When the O-N pair (O(N)–N(i)) in wurtzite AlN is calculated with r²SCAN (remark: O_N–N_i(+2) is lower with its parts further apart; the host may rearrange around O_N–N_i(+2)), the binding energy (positive if they attract) (O_N(+1) + N_i(+1) → O_N–N_i(+2)) is -1.21 eV.